{"formula": "monoclinic Cs3YP2O8", "sg": "P21", "xc": "DFT (r2SCAN)", "electron density-of-states effective mass [mₑ]": 0.51, "300 K effective density of conduction-band states N_C [cm^-3]": 9.1e+18, "energy separation between the two lowest conduction bands [eV]": 0.70, "m_h* (DOS) [mₑ]": 15, "N_V (300 K) [cm^-3]": 1.5e+21, "VB1–VB2 splitting [eV]": 0.00}
{"formula": "Yb5Ag3", "sg": "I4/mcm", "xc": "DFT (r2SCAN)", "average volume of ytterbium atoms by Bader partitioning [Å³]": 22.3, "average volume of silver atoms by Bader partitioning [Å³]": 35.4}
{"formula": "MnCo2InC", "sg": "P4/mmm", "xc": "DFT (r2SCAN)", "occupation n_3d per Mn atom": 5.7, "E_F-referenced center of mass of the occupied Mn 3d partial DOS [eV]": -2.72, "occupation n_3d per Co atom": 7.7, "E_F-referenced center of mass of the occupied Co 3d partial DOS [eV]": -2.53, "occupation n_5s per In atom": 1.3, "E_F-referenced center of mass of the occupied In 5s partial DOS [eV]": -6.98}
{"formula": "tetragonal Pd-Pt-In compound Pd9PtIn2", "sg": "P4/mmm", "xc": "DFT (r2SCAN)", "imaginary part of the interband dielectric function at 0.5 eV": 116, "imaginary part of the interband dielectric function at 0.75 eV": 75, "imaginary part of the interband dielectric function at 1 eV": 61, "imaginary part of the interband dielectric function at 1.25 eV": 38, "imaginary part of the interband dielectric function at 1.5 eV": 28, "imaginary part of the interband dielectric function at 2 eV": 17}
{"formula": "Rb3LiTl4Br8", "sg": "C2/m", "xc": "r2SCAN+rVV10", "E_f [eV atom⁻¹]": -1.37}
{"formula": "monoclinic thallium lead niobium oxide Tl2PbNb2O7", "sg": "C2/m", "xc": "r2SCAN+rVV10", "occupation n_6p per Pb atom": 0.8, "occupied Pb 6p band centre relative to the VBM [eV]": -3.77, "occupation n_4d per Nb atom": 2.5, "occupied Nb 4d band centre relative to the VBM [eV]": -4.36, "occupation n_2p per O atom": 4.9, "occupied O 2p band centre relative to the VBM [eV]": -2.81}
{"formula": "orthorhombic TeO2", "sg": "Pmc21", "xc": "r2SCAN+rVV10", "pressure derivative of the band gap [meV/GPa]": -69.2, "computed ∂E_g/∂(ln V) [eV]": 2.34, "computed direct band gap deformation potential ∂E_g,dir/∂ln V [eV]": 1.92, "modulus of hydrostatic compression [GPa]": 33.8, "lab value": "TeO2 (tetragonal, P41212): bulk modulus 44.4 GPa"}
{"formula": "orthorhombic strontium iron gallium oxide Sr2FeGaO5", "sg": "Cmc21", "xc": "hybrid DFT (HSE06)", "computed energy band gap [eV]": 3.62}
{"formula": "rhombohedral potassium sodium nickel fluoride K3Na3NiF8", "sg": "R-3m", "xc": "r2SCAN+U", "valence-band separation E_v1 − E_v2 within the VBM spin channel [eV]": 0.00, "ΔE to VB top of opposite spin [eV]": 0.08}
{"formula": "C6H8MnN8O4", "sg": "Pnnm", "xc": "r2SCAN+rVV10", "occupation n_3d per Mn atom": 5.2, "occupied Mn 3d band centre relative to the VBM [eV]": -1.96, "occupation n_2p per C atom": 2.0, "occupied C 2p band centre relative to the VBM [eV]": -6.74, "occupation n_2p per O atom": 4.7, "occupied O 2p band centre relative to the VBM [eV]": -5.49}
{"formula": "monoclinic manganese zirconium telluride MnZrTe3", "sg": "P21/m", "xc": "r2SCAN+rVV10", "valence-band separation E_v1 − E_v2 within the VBM spin channel [eV]": 0.02}
{"formula": "monoclinic Sr-Ag-In compound Sr6AgIn3", "sg": "P21/m", "xc": "DFT (r2SCAN)", "E_f [eV atom⁻¹]": -0.38}
{"formula": "monoclinic lithium strontium yttrium sulfide LiSrYS3", "sg": "C2/m", "xc": "r2SCAN shifted to the HSE06 gap", "n(0)": 2.23, "electronic dielectric constant": 4.98, "n at 589 nm": 2.34, "Δn(λ → ∞)": 0.047, "589 nm birefringence": 0.056, "Abbe coefficient": 15}
{"formula": "orthorhombic La-Ir-Al compound LaIrAl", "sg": "Pnma", "xc": "DFT (r2SCAN)", "CIE L*": 76, "colour parameter a*": 0.00, "color parameter b*": 0.00, "C*": 0.00}
{"formula": "rhombohedral potassium gold antimonide K3Au3Sb2", "sg": "R-3m", "xc": "r2SCAN+rVV10", "G [GPa]": 11.8, "Young's modulus (Y) [GPa]": 30.8, "Poisson's coefficient ν": 0.30, "D_calc [g cm⁻³]": 6.71, "modulus of hydrostatic compression [GPa]": 25.3, "universal anisotropy index (5G_V/G_R + K_V/K_R − 6)": 1.6}
{"formula": "tetragonal Pd-Cu-In compound Pd4CuIn3", "sg": "P4/mmm", "xc": "DFT (r2SCAN)", "closest Pd–Cu contact distance [angstrom]": 2.67, "closest Pd–In contact distance [angstrom]": 2.76}